Computed values

- Al3Ga3As4Sb2 in Cm, (010) surface, 12.5 Å film: PBE CBM depth below vacuum 4.05 eV
- Al4 S2 Se1 Te1, neutral missing S atom (v_S) (site 2 of 2) in a sheet, periodic cell with 32 atoms: PBEsol (remark: doubtful) CBM depth below vacuum 4.31 eV
- Bi1 S3 Sb3 Te3, Se dopant on a Te site (Se_Te) (site 1 of 3) in a sheet, 1 out of 6: HSE06@PBE (remark: doubtful) CBM depth below vacuum 4.00 eV
- Al1 Ga1 N1 P1 (11-20) surface in P3m1, no. 156, 8.7 Å thick layer: r²SCAN+D3(BJ) CBM depth below vacuum 4.09 eV
- Al1 Ca1 In1 O4 (11-20) surface in R3m, no. 160, 6.8 Å thick layer: PBEsol CBM depth below vacuum 3.08 eV
- muriate of potash (KCl), (110)-oriented film, ≈8 Å thick, K → Na substitution at the outermost K sites: r2SCAN (remark: doubtful: the cell isn't fully relaxed) CBM depth below vacuum 2.10 eV
- Mg1 O2 Zn1 (11-20) surface in R3m, no. 160, 9.8 Å thick layer: HSE06@PBE CBM depth below vacuum 3.47 eV
- Li2TaNbO6 in Amm2, (010) surface, 13.1 Å film: HSE06@PBE CBM depth below vacuum 3.48 eV
- La3 Lu1 O6 (010) surface in Cm, no. 8, 7.7 Å thick layer: LDA CBM depth below vacuum 1.54 eV
- Br6 Ge1 Zn1 in R3, no. 146, 2D form, 2 layers thick: revPBE+D3 (remark: doubtful: the reference from which the result counts may be unsound) CBM depth below vacuum 5.51 eV
- hafnium titanate (HfTiO₄) in Pmn2₁, no. 31, (100)-oriented surface, 3.9 Å thick layer: vdW-DF-cx CBM depth below vacuum 3.38 eV
- rosiaite-type calcium metaantimonate (11-20) surface, 5.3 Å thick layer: PBEsol CBM depth below vacuum 5.42 eV
- C3 Ge5 (010) surface in Cm, no. 8, 5.0 Å thick layer: rev-vdW-DF2 CBM depth below vacuum 4.23 eV
- Bi2 In1 Sb1 Te6, neutral Sb-on-Bi antisite defect (Sb_Bi) (site 1 of 2) in a sheet, periodic cell with 20 atoms: PBEsol (remark: doubtful) CBM depth below vacuum 4.96 eV
- zirconium titanate (ZrTiO₄) in P2/c, no. 13, (001)-oriented surface, 5.1 Å thick layer: PBEsol CBM depth below vacuum 3.32 eV
- Ga6 S3 Se2 Te1, 2D form: r2SCAN (remark: doubtful) CBM depth below vacuum 3.93 eV
- Cu1 Li1 O1 (110) surface in I4/mmm, no. 139, 18.1 Å thick layer: PBE CBM depth below vacuum 2.36 eV
- Na3As-type trisodium antimonide (0001) surface, 4.8 Å thick layer: PBE+D3(BJ) CBM depth below vacuum 2.17 eV; vs measured: Na3Sb (P63/mmc): electron affinity 2.1 eV
- Al1 Ga1 N2 (11-20) surface in P3m1, no. 156, 9.5 Å thick layer: HSE06@PBE CBM depth below vacuum 3.22 eV
- alpha-potassium acid fluoride (100) surface, 13.7 Å thick layer: LDA CBM depth below vacuum 1.61 eV
- K4 P2 Zn1 (11-20) surface in R-3m, no. 166, 8.5 Å thick layer: PBE CBM depth below vacuum 2.50 eV
- AsSbSe2Te in R3m, sheet, 1 layer: HSE06@PBE (remark: doubtful) CBM depth below vacuum 4.36 eV
- boron thiophosphate (BPS₄) in I-4, no. 82, (100)-oriented surface, 5.3 Å thick layer: r2SCAN CBM depth below vacuum 3.39 eV
- H4 Li2 Pd1 (101) surface in I4/mmm, no. 139, 3.7 Å thick layer: PBE CBM depth below vacuum 3.07 eV